Simulation summary

β-Si3N4(0001) with 6.0 F and 6.0 NH per nm², band of the Si-F stretch of F bonded to Si (mixed with the antisymmetric Si-N stretch of NH bonded to two Si; motion of the slab's own bonds; 9 modes per cell), 1.5 nm² cell by rev-vdW-DF2 (remark: not checked against measurements) -> infrared intensity (per cell, field normal to the surface) 270 km/mol
gaseous Ga3(CH2SiMe3)6(N3)3 (CH2SiMe3 has SMILES C[Si](C)(C)[CH2-]), corresponding to the crystal of space group P1̄ with a primitive cell of 2 formula units by rev-vdW-DF2 -> dipole moment 1.69 D, mean Ga-N bond length 2.083 Å, mean Ga-C bond length 1.964 Å
tellurium-doped AlP (F-43m) with a dopant concentration of 7.6×10²⁰ atoms/cm³ (3.12% of the phosphorus replaced), periodic dopants in the neutral charge state, lattice vectors of the r2SCAN-relaxed undoped host, spin-orbit effects omitted by TASK on r2SCAN geometries (remark: not checked against measurements) -> shift on doping of the lowest level into which the conduction band edge splits -0.273 eV, spectral weight of the lowest level into which the conduction band edge splits 33 %, shift on doping of the second-lowest level into which the conduction band edge splits -0.006 eV, spectral weight of the second-lowest level into which the conduction band edge splits 66 %
amorphous indium-zinc oxide (2:1 In:Zn), In atom (bonded to 6 O at 2.07 to 2.33 Å), melt-quench model no. 6, without defects by HSE06 on r2SCAN geometries (remark: such values missed their lab check, which had only other elements; a learned potential made the glass) -> quadrupole coupling C_Q of ¹¹⁵In 181 MHz
gas-phase reaction Mo(MeCp)(CO)(NO) + Si(OH)3(Si(OH)3) → Mo(Si(OH)3)2(MeCp)(CO)(NO), second reactant: a molecular model of an oxygen vacancy, which is an Si-Si bond; surface modeled: silica by ωB97X-D3(BJ) -> Hirshfeld charge on the Mo in the first reactant 0.43 e, Si-Si distance (reacting bond in the second reactant) 2.32 Å, Si-Si Mayer bond order (reacting bond in the second reactant) 0.88, Hirshfeld charge on the Si at the reaction site in the second reactant 0.42 e
diffusion of niobium along the Σ3 (112)[11̄0] symmetrical tilt grain boundary in body-centered cubic molybdenum by PBEsol (remark: the same calculation in r2SCAN missed its lab check) -> activation energy including any defect formation (along [1-10]) 3.97 eV, activation energy including any defect formation (along [11-1]) 3.83 eV, activation energy in the easiest direction minus the bulk's -0.42 eV, activation energy in the easiest direction minus the bulk's, plus the segregation energy -0.37 eV
intermetallic AuAl [P2₁/m, No. 11], O at a vacancy of Au near Au on Al's site, replacing one 2e Al atom whose nearest neighbor is Au at 2.61 Å, cell with β = 92° by PBEsol + defect scattering theory (remark: not checked against measurements; less reliable, as a host atom has left its site; may depend on the cell's size) -> residual resistivity in the dilute limit (averaged over directions) 28.5 μΩ cm per at.%
the aqueous cleavage of the Si-Ge bond of SiH(GeH3)2-GeH3 (a cluster model of SiGe) by HF with H3O⁺, 3 further explicit waters, etchant at 1 mol/L, its parts already together, direct path with no adduct by ωB97M-V/SMD//B3LYP-D4 (remark: this method missed its lab check; a lower path may exist; ωB97M-V's barriers for Ge and SiGe are far above those from measured etch rates) -> Gibbs energy barrier at 25 °C (largest rise from the reactants or any minimum reached first) 133.3 kJ/mol, log10 of the Eyring rate per bond in s⁻¹ (25 °C, 1 mol/L of preassociated etchant) -10.6
pristine m-HfO₂(001), ordered monolayer of the phosphonic acid C11H26NO3P (R-PO(OH)2 → RPO3H* + H*, R = 11-aminoundecyl, H* on a surface anion), coverage 2.53 molecules nm⁻², 2 per surface cell by optB88-vdW on rev-vdW-DF2 geometries (remark: not checked against measurements; the surface may rebuild to a lower form; protons moved, so the layer isn't quite the equation's product; includes a rearrangement of the surface) -> reaction energy per molecule (from the uncoated surface and the gas, negative if favourable) -5.05 eV
α-cristobalite SiO2(101) with 4.9 single silanols per nm², band of the Hf-N stretch of N bonded to two C and Hf (mixed with the rock of CH3 bonded to C; one mode per cell) at the reacting site before the step O-Hf(NEtMe)(OH)2* + H2O → O-Hf(OH)3* + HNEtMe (earlier: Hf(NEtMe)4 binds at O-H and loses NEtMe as HNEtMe, then H2O replaces the grafted group's NEtMe with OH, releasing HNEtMe (twice)), 1.6 nm² cell by PBEsol (remark: such values missed their lab check in r2SCAN+rVV10; less sure, as it couples to atoms that were held) -> harmonic wavenumber 565 cm-1
w-aluminum nitride, Ru interstitial defect (Ruᵢ), charge state +2 by HSE06 (partly with r2SCAN force constants) + T-matrix (remark: not checked against measurements; the defect's scattering is probably a little low; a charged defect's resonance can depend on the cell's size) -> lowest resonant phonon-scattering frequency (sharp or broad, from the scattering phase shifts) 6.1 THz
gas-phase ligand exchange Rh(MeCp)(chd) + Al(CH3)3 → Rh(CH3)(chd) + Al(MeCp)(CH3)2, chd: 1,3-cyclohexadiene by ωB97M-V//ωB97X-D3(BJ) (remark: not checked against measurements) -> transition-state enthalpy at 298 K (relative to the separated reactants, singlet path, step 1 of 2) 58.8 kJ/mol